DFT results

Calculations on a shorted capacitor of polar (Pca21) ZrO2 (001) between Ti-ended TiN(111) electrodes (8 cation planes thick, rock-salt TiN strained to fit the film, abrupt single-domain model, polarization counted from cubic fluorite, with 1 O removed for each outermost cation at its top interface) with LDA on r2SCAN+rVV10 geometries (remark: not checked against measurements) yield an energy asymmetry between the polar states, E(P_up) − E(P_down) of -0.11 J/m2.